{"formula": "Nb2Sn3S6Se4", "sg": "Cm, #8", "xc": "r2SCAN+D3(BJ)", "cell parameter a [Å]": 33.11, "lattice parameter b [Å]": 3.642, "c lattice constant [Å]": 5.932, "density [g/cm^3]": 4.876, "mean nearest-neighbour (NN) spacing [Å]": 2.510, "lattice angle β of the conventional cell [deg]": 90.26}
{"formula": "K2MnI5", "sg": "I4mm", "xc": "HSE06", "calculated VBM–CBM gap [eV]": 0.54}
{"formula": "Pb4SnSe2Te3", "sg": "I4mm, #107", "xc": "PBEsol", "V/N [Å^3/atom]": 31.0}
{"formula": "Sb2AsSe2", "sg": "C2/m, #12", "xc": "rev-vdW-DF2", "density of states within about 0.4 eV of the Fermi energy [states/eV per atom]": 0.122}
{"formula": "thortveitite-type In2Ge2O7", "sg": "C2/m, #12", "case": "Cu_Ge center, site fraction 1/6", "xc": "PBEsol", "remark": "doubtful", "calculated widest band gap in the vicinity of the Fermi level [eV]": 0.936, "measured": "undoped In2Ge2O7 (C2/m): band gap = 4.43 eV"}
{"formula": "(010) IrNi5Zn6 surface", "sg": "Cmmm, #65", "case": "6.1 Å thin film", "xc": "PBEsol", "E_surf [J/m^2]": 1.87}
{"formula": "Ir7Rh", "sg": "Fm-3m, #225", "case": "Va_Ir^0 center (next to 12 Ir), in the rhodium-rich limit, using a cell of 32 atoms", "xc": "r2SCAN+SOC", "remark": "doubtful", "E_form [eV]": 1.65}
{"formula": "zircon (ZrSiO4)", "case": "Cr_Si center, site fraction 1/8", "xc": "MVS", "total magnetization of the cell [Bohr magnetons]": 2.009, "maximum local spin moment [Bohr magnetons]": 1.836}